C49 HfSi2 (Cmcm), dilute P solute by r²SCAN (remark: it replaces Si; with a chemical potential of 0.0 eV for the replaced atom) => solution energy relative to the elemental solute 0.02 eV
Zr3AlN (Cmcm), dilute Ga solute by r²SCAN (remark: it replaces Al; with a chemical potential of -1.34 eV for the replaced atom) => solution energy relative to the elemental solute -1.77 eV
HfMn6Ge6 (P6/mmm), dilute As solute by r²SCAN (remark: it replaces Ge; with a chemical potential of 0.0 eV for the replaced atom) => solution energy relative to the elemental solute -0.16 eV
CaBe2Ge2-type SrPd2Sb2, dilute solid solution of aluminum by r²SCAN (remark: it replaces Sb; with a chemical potential of -0.63 eV for the replaced atom) => solution energy relative to the elemental solute -0.84 eV
C40 TaSi2 (P6222), dilute solid solution of lanthanum by r²SCAN (remark: it replaces Ta; with a chemical potential of -1.38 eV for the replaced atom) => solution energy relative to the elemental solute 3.04 eV
orthorhombic CaAuIn2 (Cmcm), dilute solid solution of nickel by r²SCAN (remark: it replaces Au; with a chemical potential of -0.77 eV for the replaced atom) => solution energy relative to the elemental solute 0.02 eV
body-centered tetragonal In, dilute solid solution of hafnium by r²SCAN (remark: it replaces In) => solution energy relative to the elemental solute 0.08 eV, ΔH_sol at saturation 0.96 eV, volume change ΔV -17.1 Å³ per solute atom
ε-TaN (P-62m), dilute vanadium-on-Ta substitution by r²SCAN (remark: with a chemical potential of -1.69 eV for the replaced atom) => solution energy relative to the elemental solute -1.26 eV
WC-type MoP, dilute solid solution of manganese by r²SCAN (remark: it replaces Mo; with a chemical potential of -1.16 eV for the replaced atom) => solution energy relative to the elemental solute -0.21 eV
tetragonal ThRh2Ge2 (I4/mmm), dilute solid solution of hafnium by r²SCAN (remark: it replaces Th; with a chemical potential of -2.18 eV for the replaced atom) => solution energy relative to the elemental solute -0.49 eV
orthorhombic NiBi (Cmcm), dilute solid solution of phosphorus by r²SCAN (remark: it replaces Bi; with a chemical potential of 0.0 eV for the replaced atom) => solution energy relative to the elemental solute -0.64 eV
orthorhombic MnFe6Ga6 (Immm), dilute solid solution of aluminum by r²SCAN (remark: it replaces Ga; with a chemical potential of -0.14 eV for the replaced atom) => solution energy relative to the elemental solute -0.34 eV
tetragonal V5S4 (I4/m), dilute C-on-S substitution by r²SCAN (remark: with a chemical potential of -2.64 eV for the replaced atom) => solution energy relative to the elemental solute 0.04 eV
black P (Cmce), dilute B substitutional by r2SCAN+rVV10 => solution energy relative to the elemental solute 0.80 eV, ΔH_sol at saturation 1.79 eV, volume change ΔV -1.1 Å³ per solute atom
MoCoB (Pnma), dilute Sb solute by r²SCAN (remark: it replaces Mo; with a chemical potential of -0.58 eV for the replaced atom) => solution energy relative to the elemental solute 3.40 eV
Co4Pt5 (I4/mmm), dilute Mn solute by r²SCAN (remark: it replaces Co; with a chemical potential of -0.1 eV for the replaced atom) => solution energy relative to the elemental solute -1.08 eV